Calculated properties

- BaInSi [P63/mmc]: DFT-r2SCAN avg. Bader vol. (Ba) 29.7 Å^3, avg. Bader vol. (In) 30.3 Å^3, avg. Bader vol. (Si) 31.9 Å^3
- Sc3Zr2 [C2/c]: DFT-r2SCAN theoretical bandgap energy 0.00 eV